LAK with a full core hole on r2SCAN geometries run on amorphous In-Zn-O with In:Zn = 2:1, O atom (neighbours In at 2.02 Å (which has 4 O), In at 2.08 Å (5 O), In at 2.32 Å (6 O), In at 2.44 Å (6 O); 2.48 Å from the defect) at an O vacancy (charge +2; the missing O was bonded to 3 In; nearest metals In at 2.3 Å, In at 2.3 Å, In at 2.4 Å, Zn at 3.1 Å and In at 3.6 Å), 1 eV line broadening, absolute energy scale set by the measured peak of ZnO (remark: not checked against measurements; a learned potential made the glass) finished: cross section at the 1st of 3 maxima in the O K-edge NEXAFS spectrum = 0.30 Mb, O K-edge XAS peak cross-section (peak 2 of 3) = 1.01 Mb, σ_abs at the 3rd of 3 O K-edge peaks = 0.71 Mb
RPBE//rev-vdW-DF2 run on the reaction Ni(CH2CHCH)* → Ni* + CH2CHCH* on Ni/Si-terminated NiSi(010) (axes b < a < c) finished: E_a from the adsorbed reactant = 0.81 eV
r²SCAN run on wurtzite AlN, Ag_Al defect, overall spin moment 3 μB when the defect charge is +1, 2 μB when it is 0 (remark: such values missed their lab check) finished: Franck–Condon energy E_FC in final charge state +1, from the ground-state geometry of initial charge state 0 = 0.44 eV, Huang–Rhys factor in charge state +1, starting from the geometry of charge state 0 = 7.8, effective phonon energy ħΩ in charge state +1, along the +1/0 configuration coordinate = 39 meV, Franck–Condon energy E_FC in final charge state 0, from the ground-state geometry of initial charge state +1 = 0.45 eV, Huang–Rhys factor in charge state 0, starting from the geometry of charge state +1 = 7.9, effective phonon energy ħΩ in charge state 0, along the +1/0 configuration coordinate = 42 meV
GGA-PBEsol run on amorphous SiO2 with 4.1 OH per nm², band of the Si-O stretch of O bonded to Ru and Si (mixed with the Si-O stretch of OH bonded to Si; one mode per cell) at the reacting site before the step O-H* + O-Ru(EtCp)* → (O)2Ru* + EtCpH (earlier: Ru(EtCp)(dmpd) binds at O-H and loses dmpd as Hdmpd; dmpd = 2,4-dimethylpentadienyl), 1.5 nm² cell (remark: one small patch, and a learned potential made the glass) finished: average length of the stretching bonds = 1.604 angstrom
RPBE//r2SCAN+rVV10 run on ZrN(100) slab, initially bare, with O surface coverage of 14.3 atoms per square nanometre, reaction O(g) → O(surface), in-plane supercell area: 0.84 nm2 (remark: not checked against measurements; a rebuilt layer, which a real surface needn't reach; the slab may be too thin) finished: avg. reaction energy, zero to current coverage = -6.13 eV
harmonic transition-state theory on rev-vdW-DF2 run on HCOOH* → HCOO* + H* step on rhodium(111) carrying 2.5 preadsorbed N,N'-dimethylacetamidinate (Me-amd) ligands per nm², 1.57 nm² cell, Me-amd: N,N'-dimethylacetamidinate (remark: this method missed its lab check on clean surfaces' barriers; any barrier to entering the layer is left out) finished: log10 γ (reaction probability per gas-phase collision with the surface, no blocking by the layer, 300 °C) = 0.0
optB88-vdW//rev-vdW-DF2 run on reaction Pt(CH3)2(CO)2(g) + 3/2 N2H4(g) → Pt(s) + 2 CO(g) + 2 H2(g) + 3/2 N2(g) + 2 CH4(g) (remark: this method missed its lab check, putting depositions too far uphill) finished: reaction energy without zero-point or thermal corrections = -1.31 eV, free energy change of the reaction at 200 °C, 1 bar of each gas = -4.96 eV, free energy change of the reaction at 300 °C, 1 bar of each gas = -5.57 eV, free energy change of the reaction at 400 °C, 1 bar of each gas = -6.18 eV
rev-vdW-DF2 run on rutile GeO2, clean (110) surface, ordered monolayer of the amine C8H19N (R-NH2 → RNH2*, R = octyl), molecular coverage 2.8 nm⁻², 1 per periodic cell (remark: not checked against measurements; sensitive to the slab's thickness) finished: average reaction energy per adsorbate (uncoated surface and gas as reference, negative = favourable) = -2.41 eV, area-normalised energy of reaction between the uncoated substrate and the vapour (negative when exothermic) = -6.7 eV/nm²
DD-PBE0 on HSE06 geometries run on sinoite (Si2N2O), Co_Si defect, charge 0, spin 5/2, about C1 symmetry, nucleus: Co with 1 O at 1.78 Å and 3 N at 1.81 to 1.84 Å, part of the defect and with the most spin (remark: transition-metal guests' couplings missed their lab check; the orbital term is left out, and may be large) finished: isotropic hyperfine coupling constant of ⁵⁹Co = -143 MHz, anisotropic ⁵⁹Co hyperfine parameter b (A∥ = a + 2b) = -7.46 MHz
HSE06 on r2SCAN geometries run on amorphous In-Zn oxide (In:Zn = 1:3), O atom (bonded to 1 In and 3 Zn; 3.34 Å from the defect) at an O vacancy holding one H (charge +1; as H on metal; the missing O was bonded to 4 Zn; nearest metals Zn at 1.9 Å, Zn at 2.0 Å, Zn at 2.0 Å, Zn at 3.0 Å and Zn at 3.5 Å) (remark: such values missed their lab check; a learned potential made the glass) finished: electric quadrupole coupling constant C_Q of the O-17 nucleus = -1.93 MHz
r2SCAN+rVV10//rev-vdW-DF2 run on reaction TaBr* → Ta* + Br* on Al-terminated Al3Ta(110) precovered with 2.9 I per nm², periodic surface cell of 1.4 square nanometres (remark: this method puts whole depositions too far uphill; an adsorbed state may be short-lived) finished: energy change of the surface reaction, each species adsorbed on its own = 0.15 eV
harmonic transition-state theory on optB88-vdW//rev-vdW-DF2 run on H atom transfer from adsorbed CH3CHCH2 to the Al-terminated NiAl(100) surface, leaving CH3CCH2* (remark: the same calculation in rev-vdW-DF2 missed its lab check on barriers) finished: log10 of the forward rate coefficient in s⁻¹ at 200 °C = 2.6, log10 of the forward rate coefficient in s⁻¹ at 300 °C = 4.5, log10 of the forward rate coefficient in s⁻¹ at 400 °C = 5.8, log10 of the reverse rate constant in s⁻¹ at 300 °C, per site at unit coverages = 4.0, log10 of the reaction probability per incident gas molecule at 300 °C = 0.0
HSE run on zinc-blende SiGe [F-43m], Co_Si defect, an ordered alloy, charge 0, spin 1/2, about C3v symmetry, nucleus: Co with 4 Ge at 2.35 to 2.40 Å, part of the defect and with the most spin (remark: may be spin-contaminated) finished: net unpaired spin inside the atomic Voronoi polyhedron = 2.092 electrons, N_s↑ − N_s↓ in the atom's PAW sphere = 0.017 electrons, p contribution to the site's PAW-sphere spin magnetisation = -0.001 electrons, d contribution to the site's PAW-sphere spin magnetisation = 2.000 electrons
r²SCAN run on H_i in a-In-Hf-Zn-O (In:Hf:Zn = 3:1:2), averaged over O sites with 1 In + 3 Zn neighbours (remark: a learned potential made the glass; not checked against measurements) finished: relative site energy versus the average O site (q = +1) = -0.16 eV
PBEsol ΔSCF on r2SCAN+rVV10 geometries run on Si(100)-(2×1) with two H atoms per dimer, one at each end, F atom (bonded to Si of the surface) of adsorbed atomic F, at a coverage of 0.85/nm² (remark: not checked against measurements; a bond of the surface opens) finished: F 1s binding energy minus that of F bonded to H in gaseous HF = -4.19 eV
PBEsol on r2SCAN geometries run on amorphous Ru50Ti50 with one Ru atom replaced by V, site average (remark: not checked against measurements; a learned potential made the glass; sites were chosen for an easy hop of the host's atom) finished: solute–vacancy binding energy for an adjacent Ru vacancy (positive = attraction) = -0.34 eV, activation barrier for a jump into an adjacent vacant Ru site = 0.43 eV
harmonic transition-state theory on rev-vdW-DF2 run on Ru(acac)3(ads) → Ru(CH3C(O)CHC(CH2)O)(acac)2(ads) + H(ads) on Si-precovered Ru(0001) (15.7 Si/nm²), 1.59 nm² cell, acac: acetylacetonate (remark: this method missed its lab check on clean surfaces' barriers; the search may have missed a lower arrangement of the layer) finished: log10 of the forward rate coefficient in s⁻¹ at 200 °C = 5.8, log10 of the forward rate coefficient in s⁻¹ at 300 °C = 7.0, log10 of the forward rate coefficient in s⁻¹ at 400 °C = 7.8, log10 of the reverse rate constant in s⁻¹ at 300 °C, per site at unit coverages = -11.6, log10 of the reaction probability per incident gas molecule at 300 °C = -3.5
one-shot HSE06 on r2SCAN+rVV10 orbitals and geometries run on free-standing wz-GaN(10-10) (bulk space group P6_3mc, thickness of 6 cation layers), 2×1 cell, bare, 1 In_Ga per 33 Å² cell, dopants in the middle layers (remark: not checked against measurements; the k-mesh can miss a band edge) finished: ionization potential (IP) at the face with the higher vacuum level = 6.49 eV, ionization energy of the surface with the lower vacuum level = 6.39 eV, electron affinity χ on the side with the higher vacuum level = 3.74 eV, electron affinity E_ea of the termination with the lower vacuum energy = 3.64 eV, theoretical energy gap (counting any surface states) = 2.75 eV
TASK run on Sn on Ga's site near the interface of amorphous HfO2 on amorphous InGaZnO4, 2.4 Å into the amorphous InGaZnO4 from interface 2 (remark: one site in one model; shallow levels aren't counted) finished: charge state stable throughout the band gap of amorphous InGaZnO4 = 1 e
HSE run on tetragonal rutile SnO2, Fe_Sn defect, ground-state structure at each charge state q (remark: not checked against measurements) finished: (0/-1) charge transition level above the VBM = 0.98 eV, pressure coefficient of the energy separation from the VBM up to the (0/-1) level = 19 meV/GPa, d(E_C − E_T)/dp, 0/-1 level = 36 meV/GPa
r2SCAN ΔSCF on r2SCAN+rVV10 geometries run on bare Pd(111) surface, O atom (in O2; bonded to O, and to Pd of the surface) of reacted O3 (split into O2 (on Pd) and O (on Pd)), at a coverage of 0.95/nm² (remark: not checked against measurements; other products may be lower) finished: O 1s XPS BE shift (ref. O bonded to O in O3 gas, adsorbate-free surface WF added) = -5.92 eV, initial-state part of the O 1s XPS chemical shift relative to oxygen bonded to one neighboring oxygen in O3 vapor (work function of the surface before adsorption added) = -0.59 eV, O 1s binding-energy shift due to final-state effects (relative to O bonded to O in O3 gas, with the adsorbate-free surface's work function added) = -5.33 eV
ωB97M-V//ωB97X-D3(BJ) run on the gas-phase dissociative electron attachment e⁻ + Cr(CO)5(SMe2) → Cr(CO)5⁻ + Me2S (remark: not checked against measurements) finished: thermochemical threshold at 0 K = -0.56 eV
HSE run on monoclinic ZrO2, Mg_Zr-N_O, charge 0, spin 1/2, on the O site with 3 Zr at a mean 2.09 Å, about C1 symmetry, nucleus: Zr with 7 O at 2.06 to 2.28 Å, 3.02 Å from the atom with the most spin (remark: the isotropic part is numerically unsure by about 3 MHz; the isotropic part lacks core polarization) finished: ⁹¹Zr principal hyperfine coupling constant of smallest magnitude = -11.7 MHz, A(⁹¹Zr) principal value (middle in magnitude) = -12.0 MHz, ⁹¹Zr hyperfine interaction tensor eigenvalue of greatest magnitude = -19.9 MHz
HSE06 on r2SCAN+rVV10 geometries run on P21/c Hf0.5Zr0.5O2 with 6.25% of the cations replaced by Ca and 12.5% by Ta, zero stress, one Hf13Zr13Ta4Ca2O64 special quasirandom structure (SQS) (remark: not checked against measurements) finished: theoretical energy gap (counting any defect levels) = 5.16 eV